Calculated properties

| formula | space group | system | lab value | method | remark | result |
|---|---|---|---|---|---|---|
| Co3Zn | P4/mmm | - | - | r²SCAN | - | density of states N(E) averaged over approximately EF ± 0.4 eV 0.598 states/eV per atom; DOS spin polarization near EF -55.85 %; maximum spin magnetic moment on a single atom 1.929 μB |
| dreyerite (bismuth orthovanadate) | - | arsenic-for-bismuth substitution, 1/6 substitution | - | PBEsol | - | lattice parameter a 7.313 Å; lattice constant c 6.383 Å; avg. dopant–NN distance (8 neighbors) 2.465 Å; relative change in volume per atom -0.130 % |
| γ′-Pt3Al | - | (3 1 1) facet, 7.0 Å slab | - | r²SCAN | - | density of states N(E) averaged over approximately EF ± 0.2 eV 0.640 states/eV per atom |
| La2Rh3AuGa4 | No. 115 | neutral vacant rhodium site (4-fold site), 30-atom supercell, referenced to the pure elements | - | rMS-RPBEl | doubtful: it includes the strain energy of another functional's geometry | formation energy 1.04 eV |
| TiNb2 | No. 139 | - | - | HSE06 | - | density of states N(E) averaged over approximately EF ± 0.2 eV 1.466 states/eV per atom; mean Fermi speed 3.807 10⁵ m/s |
| Sc4ZrCu5 | No. 123 | neutral vacant zirconium site, 40-atom supercell, referenced to the pure elements | - | r2SCAN+D3(BJ) | doubtful: it includes the strain energy of another functional's geometry | formation energy 2.46 eV |
| In8N5P3 | Pm | Ga substituting for In (site 5 of 8), 1 in 16 | - | r²SCAN | - | lattice parameter a 6.460 Å; unit-cell parameter b 3.737 Å; lattice constant c 12.37 Å; avg. dopant–NN distance (3 neighbors) 2.091 Å; relative change in volume per atom -1.589 % |
| SnHgSe2 | R3m | - | - | HSE06+D3(BJ) | - | theoretical lowest direct bandgap 0.763 eV |
| CoNiW2P4 | P-3m1 | - | - | PBEsol | - | theoretical band gap 0.00 eV |
| MoNi8 | No. 139 | neutral vacant nickel site (next to 2 Mo and 10 Ni), supercell size: 27 atoms | - | GAM | - | density of states N(E) averaged over approximately EF ± 0.4 eV 1.295 states/eV per atom |
| ScSeCl | No. 59 | isolated sheet, 2 layers thick | - | LDA | - | hole effective mass mh* harmonically averaged over directions 0.326 m_0 |
| Ca6ZrSe8 | No. 225 | neutral vacant selenium site (5-fold site), supercell size: 30 atoms | - | PBEsol+SOC | doubtful: the moment doesn't fit the electron count, so bands are partly filled on this k-mesh | M_tot per cell 1.545 μB; maximum spin magnetic moment on a single atom 0.222 μB; largest single-atom μ_orb (magnitude) 0.025 μB |
| UGeTe | No. 139 | - | ordered moment = 1.5 μB (UGeTe type, for U) | HISS | - | density of states N(E) averaged over approximately EF ± 0.2 eV 0.190 states/eV per atom; DOS spin polarization near EF 17.71 %; maximum spin magnetic moment on a single atom 1.931 μB |
| NiC4N2H8O4 | C2/m | sheet, 2 layers | - | r²SCAN | - | effective mass of electrons 2.86 m_0 |
| Sr2Pt3AuSi4 | No. 115 | gallium-for-gold substitution, 1/4 substitution | - | N12 | - | ΔE_sub -0.22 eV |
| LaSnSe | No. 129 | - | - | PBEsol | - | volume per atom 27.4 Å³/atom |
| K4Na2AsBi | No. 187 | selenium-for-bismuth substitution, 1/4 substitution | - | r2SCAN0 | - | theoretical largest energy gap near the Fermi level 0.428 eV; maximum spin magnetic moment on a single atom 0.008 μB |
| KAuCdS2 | No. 13 | (0 1 0) facet, 16.0 Å slab | - | HSE06 | - | theoretical band gap 3.03 eV |
| SrSc2Te4 | No. 11 | neutral vacant tellurium site (next to 4 Sc), 28-atom supercell, referenced to the pure elements | - | PBEsol | - | formation energy 3.19 eV |
| Co5Ir7 | No. 65 | - | - | PET-OMat-S (machine-learned potential) | - | volume per atom 13.0 Å³/atom |
| Mg2PtSn | No. 194 | (0001) facet, 8.4 Å slab | - | HSE06 | doubtful | density of states N(E) averaged over approximately EF ± 0.2 eV 0.299 states/eV per atom |
| Li6TaBiO8 | No. 42 | - | - | HSE06 | - | volume per atom 9.7 Å³/atom |
| In8Al | No. 139 | - | - | r²SCAN | - | volume per atom 25.3 Å³/atom |
| LiLa3Ti4O12 | No. 8 | neutral vacant lanthanum site (11-fold site), 40-atom supercell, referenced to the pure elements | - | r²SCAN | - | formation energy 4.22 eV |